CdHg<sub>2</sub>ZnS<sub>3</sub>Se in Pm / r²SCAN / volume: 24.9 Å³ per atom
monoclinic MgCd2SeSTe in Cm, #8, biaxially strained by +1% in the (001) plane / GGA-PBEsol (remark: without LO-TO splitting) / highest zone-center phonon frequency: 325 cm⁻¹
Ti3Mn2Fe in P4/mmm, -1.5% biaxial strain in the (001) plane / LDA (VWN) / net magnetic moment: 0.00 μB per atom
wurtzite magnesium selenide in P6<sub>3</sub>mc / GGA-PBEsol / lowest optical phonon at the zone centre (negative if imaginary): 53.96 cm⁻¹